Simulation summary

| formula | symmetry | method | ΔE_f [eV atom⁻¹] |
|---|---|---|---|
| YCs₃Br₆ | P2₁/c | r2SCAN+rVV10 | -2.12 |
| Ag₂LiF₆ | C2/c | r²SCAN | -1.66 |
| FeMnAcSrO₆ | P4/nmm | r2SCAN+U | -2.69 |
| Cu₂BiF₇ | C2/c | r²SCAN | -2.07 |